{"compound": "CuBe₂AlO₄", "space_group": "P3̄m1, no. 164", "method": "r2SCAN, Reuss's bound at 300 K", "r2SCAN-calculated K_Reuss at room temperature [GPa]": 194.9}
{"compound": "MoO(OH)", "space_group": "Pmn2₁, no. 31", "method": "r2SCAN+U", "bulk modulus B_0 [GPa]": 159}
{"compound": "AgGaI₄", "space_group": "I4̄, no. 82", "method": "DFT (LDA)", "bulk modulus B_0 [GPa]": 14}
{"compound": "Bi₃AlO₆", "space_group": "Cmc2₁, no. 36", "method": "r2SCANh, of the electrons alone, at long wavelengths", "optical birefringence": 0.077, "n": 2.239}
{"compound": "YCo₃O₆", "space_group": "C2/m, no. 12", "method": "DFT-HSE06", "calculated direct gap E_g^dir [eV]": 4.26}
{"compound": "Sr₂Te₅Br₂", "space_group": "Cmcm, no. 63", "method": "r2SCAN, for the best-conducting or the mean polarisation", "lowest plasmon energy for the electric field along the most conductive direction or averaged over directions [eV]": 3.92}
{"compound": "KBaIn₂Nb₄O₁₂", "space_group": "R3̄m, no. 166", "method": "DFT-r2SCAN", "net transport spin polarization along the majority-spin direction [%]": 0.00, "smallest unscreened plasma frequency for any polarisation direction [eV]": 2.90, "largest plasma energy ħω_p along any direction [eV]": 2.90, "resistivity–mean free path product [10⁻¹⁶ Ω m²]": 30.1, "ρλ figure of merit along the optimum axis [10⁻¹⁶ Ω m²]": 30.0, "ρ_0λ along the worst transport axis [10⁻¹⁶ Ω m²]": 30.4}
{"compound": "Sc₂InC", "space_group": "P6₃/mmc, no. 194", "method": "DFT-r2SCAN", "magnetic moment [μB/atom]": 0.00}
{"compound": "La₂YGa₃Al₂O₁₂", "space_group": "I4₁/acd, no. 142", "system": "temperature: 300", "method": "DFT-r2SCAN", "lattice thermal conductivity along the most conductive direction at room temperature (BTE, r2SCAN) [W/mK]": 7.47, "directionally averaged lattice thermal conductivity κ_l at room temperature for a monoisotopic composition (Peierls–Boltzmann equation, r2SCAN) [W/mK]": 6.87, "proportion of heat-carrying phonon scattering due to four-phonon interactions in an r2SCAN BTE calculation at room temperature [%]": 3.4, "r2SCAN BTE mean free path Λ_50 at 50% thermal conductivity accumulation at room temperature [nm]": 156.0, "lattice thermal conductivity along the a axis at room temperature from the Boltzmann transport equation with r2SCAN [W/mK]": 6.56, "lattice contribution to the thermal conductivity along b at room temperature (Boltzmann transport, r2SCAN meta-GGA) [W/mK]": 6.56}
{"compound": "ordered K₀.₅Na₀.₅MoO₂", "space_group": "P6₃/mmc, no. 194", "method": "r2SCAN+U", "volumetric mass density [g/cm^3]": 5.18, "energy relative to the most stable decomposition products [meV per atom]": 8}
{"compound": "MgAu₂O₄", "space_group": "P2₁/c, no. 14", "method": "DFT-r2SCAN", "volumetric mass density [g/cm^3]": 9.35, "energy relative to the most stable decomposition products [meV per atom]": -22, "cohesive energy per atom [eV/atom]": 3.82}
{"compound": "V₂SiO₄", "space_group": "Fd3̄m, no. 227", "system": "temperature: 300", "method": "DFT-HSE06", "remark": "without scattering by spins", "lattice thermal conductivity (LTC) along the highest-LTC direction, HSE06-BTE, 300 K [W/mK]": 32.77, "average lattice thermal conductivity without isotope scattering at room temperature from the Boltzmann transport equation using HSE06 [W/mK]": 32.83, "BTE-calculated a-axis lattice thermal conductivity κ_L at room temperature at the HSE06 level [W/mK]": 32.77, "lattice thermal conductivity along the b axis at room temperature from the Boltzmann transport equation with HSE06 [W/mK]": 32.77, "κ_L,c (300 K, BTE, HSE06) [W/mK]": 32.77}